Simulation summary

r2SCAN+rVV10 predicts that YBa$_2$O$_3$ (space group #164) has a shear elastic modulus of 56 GPa and a Young modulus of 142 GPa. r2SCAN+D4 predicts that Sc3Ta2S10 (space group C2/m) has a shear elastic modulus of 22 GPa and a Young modulus of 56 GPa. r²SCAN predicts that FeScGe$_2$ (space group #55) has a shear elastic modulus of 74 GPa and a Young modulus of 180 GPa. r²SCAN gives CdBe$_3$Po$_4$ (space group #121) a shear elastic modulus of 25 GPa and a Young modulus of 64 GPa. HSE gives LiRbO$_2$ (space group #62) a calculated VBM–CBM gap of 4.42 eV. r²SCAN gives NiCo$_5$W$_2$ (space group #38) a largest atom-resolved magnetic moment of 1.22 Bohr magnetons, a J$_s$ of 0.00 T, a spin polarization ratio at the Fermi energy (absolute value) of 0.00 % and an E(lowest non-FM order) − E(FM) of -41.2 meV per magnetic atom. r²SCAN predicts that Zn$_4$SeS$_3$ (space group #215) has a calculated VBM–CBM gap of 2.40 eV. r²SCAN gives the (001) surface plane of AlPd$_4$BaSi$_2$ (space group #123) (another termination) a surface energy per unit area of 0.90 J/m^2.